Calculated properties

[rMS-RPBEl] orthorhombic Pt5ZnAl2 (Cmmm, #65): electronic DOS in a window of about ±0.2 eV centered on the Fermi energy = 0.164 states/eV per atom
[vdW-DF] rhombohedral VNb4 (R-3m, #166), in the VMo4 lattice: electronic DOS in a window of about ±0.2 eV centered on the Fermi energy = 1.484 states/eV per atom
[revTPSS] orthorhombic Nb4CN3 (Cmm2, #35): electronic DOS in a window of about ±0.2 eV centered on the Fermi energy = 0.407 states/eV per atom
[TPSS] cubic RuCu2Al (F-43m, #216): electronic DOS in a window of about ±0.2 eV centered on the Fermi energy = 0.377 states/eV per atom, average electron speed at the Fermi level = 4.983 10⁵ m/s
[AM05] Sc2HfN3 (Immm): electronic DOS in a window of about ±0.2 eV centered on the Fermi energy = 0.178 states/eV per atom
[DFT (PBEsol)] Lu2RuNi3 (R-3m): electronic DOS in a window of about ±0.2 eV centered on the Fermi energy = 0.936 states/eV per atom, Voigt–Reuss–Hill shear modulus = 61.48 GPa, VRH Young's modulus = 163.3 GPa, elastic stiffness constant C11 = 244.9 GPa, elastic stiffness constant C12 = 117.5 GPa, elastic stiffness constant C13 = 110.9 GPa
[r2SCAN meta-GGA] Pt5Cd (P4/mmm): electronic DOS in a window of about ±0.2 eV centered on the Fermi energy = 1.199 states/eV per atom
[r2SCAN meta-GGA] tetragonal LaPdGe2Si (I4mm, #107), +2% equibiaxial strain in (100), other strain components zero: electronic DOS in a window of about ±0.2 eV centered on the Fermi energy = 0.242 states/eV per atom, ⟨σ∥⟩ (tension positive) = 3.939 GPa
[r2SCAN meta-GGA] SrPb2Bi (P4/mmm), +0.8% biaxial strain in the (110) plane (remark: doubtful): electronic DOS in a window of about ±0.2 eV centered on the Fermi energy = 0.567 states/eV per atom
[r2SCAN+SOC] orthorhombic Zr3VC4 (Cmmm, #65): electronic DOS in a window of about ±0.2 eV centered on the Fermi energy = 0.330 states/eV per atom
[DFT-LDA] cubic Zr6AgIn (Pm-3, #200): electronic DOS in a window of about ±0.2 eV centered on the Fermi energy = 0.866 states/eV per atom
[PBEsol+SOC] trigonal Fe7Al2 (P-3m1, #164), under an applied pressure of 3 GPa: electronic DOS in a window of about ±0.2 eV centered on the Fermi energy = 0.825 states/eV per atom, maximum local spin moment = 2.354 μB, max. abs. orbital moment on a single atom = 0.070 μB
[optB86b-vdW] Y4Sn2N (I4/mmm): electronic DOS in a window of about ±0.2 eV centered on the Fermi energy = 0.811 states/eV per atom
[rSCAN] orthorhombic Hf2MoSi6 (C222, #21): electronic DOS in a window of about ±0.2 eV centered on the Fermi energy = 0.226 states/eV per atom
[GAM] rhombohedral BaAuNiGa (R3m, #160): electronic DOS in a window of about ±0.2 eV centered on the Fermi energy = 0.779 states/eV per atom, average electron speed at the Fermi level = 3.854 10⁵ m/s
[mBEEF] tetragonal RuPt3 (P4/mmm, #123): electronic DOS in a window of about ±0.2 eV centered on the Fermi energy = 1.188 states/eV per atom